Simulation summary

We ran optB86b-vdW+U on Nb₂TiVS₅O₃ in Cm, no. 8 (remark: doubtful: it includes the strain energy of another functional's geometry) and found that its ΔH_mix relative to Nb₂TiVO₈ (Cmmm) and Nb₂TiVS₈ (Cmmm) is 31.04 meV per atom. When Nb2TiVS6O2 in C2/m is calculated with MS0 (remark: doubtful: it includes the strain energy of another functional's geometry), the ΔH_mix relative to Nb₂TiVO₈ (Cmmm) and Nb₂TiVS₈ (Cmmm) is 28 meV per atom.